Computed values

At the HSE06-D3(BJ)//r2SCAN+rVV10 with a CCSD(T) cluster correction level, the etch step (*Si)(*SiH)SiCl2 + HCl(g) → (*SiH)SiCl3 + *SiH (HCl breaking the Si-Si back bond; once the site has reacted with 1 HCl) on H-terminated Si(110) (one H per surface Si atom) (1.25 nm² slab model) (remark: not checked against measurements) shows an adsorption energy ΔE_ads of the unreacted species (more negative = more strongly bound) of -0.22 eV and an energy of reaction (infinitely separated reactants to product) of -1.94 eV.